We ran PBEsol on the (10-10) surface of Ti5In (space group P-62m) (13.1 Å film) and found that its work function φ is 3.20 eV.